Simulation summary

Crystal  Theory  Remark  Highest zone-center phonon frequency [cm⁻¹]
fluorite-type cobalt disilicide  MACE-MPA-0 (machine-learned potential)  without LO-TO splitting  316